Computed values

monoclinic Ti₂CoIrRh₂ (P2/c) | MACE-MPA-0 (machine-learned potential) | TiIrRh–TiCoRh mixing energy (P2/c endmembers as reference) -2.216 meV per atom